formula; space group; case; method; density of states within about 0.2 eV of the Fermi level [states/eV per atom]
Ta2MoCo; P4/mmm; (110) surface, 4.5 Å film; SG4; 0.950
Co2SnZr2; Cmmm, orthorhombic; (110) slab, film 7.4 angstroms in thickness; v2-sregTM; 0.772